| Formula | Symmetry | System | Functional | Remark | Result |
|---|---|---|---|---|---|
| SiO2 | P41212 | α-cristobalite, uniaxial tension along [110], other stresses relaxed | DFT (r2SCAN) | the structure may change to another form before the highest stress; on a k-mesh that may miss the band edges; past the peak, where the crystal may have given way; past the first instability in r2SCAN | calculated band gap at 55% tensile strain 0.76 eV |
| near-interfacial H_i defect in the a-SiO2/single-layer MoS2 heterostructure | - | 0.4 Å on the monolayer MoS2 side of interface 2, bonded to 1 oxygen at charge +1 but to 1 sulfur at charge -1 | r²SCAN+rVV10 | one site in one model; includes a wider rearrangement of the stack; the same calculation in HSE06 missed its lab check | E(+1/-1) − E_v, 1L-MoS2 1.63 eV |
| Sb segregant at the N-terminated Cu(111)/TiN(111) coincidence interface | - | one solute per 0.66 nm² of interface, lattice-matched at 4:3 surface cells with a 30° twist, mismatch strain of -2.4% and -2.4% taken up by TiN | DFT (PBEsol) | the same calculation in r2SCAN missed its lab check; an idealized interface, with no sites tried inside the TiN | effect of solute on work of separation, per solute atom, Rice-Wang (positive = cohesion-enhancing, negative = embrittling), Cu-side fracture surface carrying the solute -1.89 eV |
| [WO2(C2HO4)(C2O4)(H2O)]⁻ + C2H2O4 = [WO(C2HO4)(C2O4)2(H2O)]⁻ + H2O (aqueous) | - | ligand, in any protonation state: oxalate | r²SCAN-D4/SMD//B3LYP-D4 with no outer waters | not checked against measurements, and ωB97M-V/SMD's mean absolute error on binding constants is 9.3 log units | log10 equilibrium constant (25 °C) -2.4 |
| amorphous oxide of Ga and Zn in the atomic ratio 1:2 | - | O atom (bonded to 1 Ga and 3 Zn; 3.68 Å from the defect) at interstitial H (charge -1; as H on metal; nearest metals Zn at 1.7 Å, Ga at 1.8 Å, Ga at 2.7 Å, Zn at 2.8 Å and Zn at 3.0 Å) | DFT (r2SCAN) | such values missed their lab check; a learned potential made the glass; usually not the lowest form at this charge; includes a lasting rearrangement of the glass | ¹⁷O C_Q -2.65 MHz; electric field gradient asymmetry parameter 0.30 |
| a-In–Ga–Zn–O with cation ratio In:Ga:Zn = 1:3:6 | - | metal atom (of those within 4 Å) whose 1s level changes most at an O vacancy (charge +2) | HSE06 on r²SCAN geometries | such values missed their lab check; a learned potential made the glass; most sites include a lasting rearrangement of the glass | average magnitude of C_Q(⁷¹Ga) over 7 such Ga sites 31.0 MHz; min abs(C_Q) of ⁷¹Ga for 7 sites with Ga as that atom 16.5 MHz; ⁷¹Ga nuclear quadrupole coupling constant C_Q (largest absolute value, 7 sites with Ga in that position) 69.3 MHz; site-to-site variation (1σ) in the magnitude of the ⁷¹Ga nuclear quadrupole coupling constant C_Q among 7 gallium sites 17.9 MHz |
| polar orthorhombic (Pca21) Hf0.5Zr0.5O2 with Y on 12.5% of the cation sites and compensating vacancies on 3.12% of the O sites | - | film orientation (001), -2% biaxial strain, single quasi-random Hf14Zr14Y4O62 supercell, lowest unconstrained path located for switching 32 formula units | DFT (r2SCAN) | not checked against measurements | energy barrier for polarization reversal 53.4 meV per formula unit |
| Ni3Si | Pm-3m | He bound to the Si vacancy, He coordinated by 12 Ni | DFT (r2SCAN) | rough, from a coarse k-mesh | defect relaxation volume 1.2 Å³ |